the reaction SiBrCl3* → SiBrCl2* + Cl* on Si-terminated TiSi(210) (axes b < c < a) by RPBE//rev-vdW-DF2 (remark: not checked against measurements) -> energy change of the surface reaction, each species adsorbed on its own -1.27 eV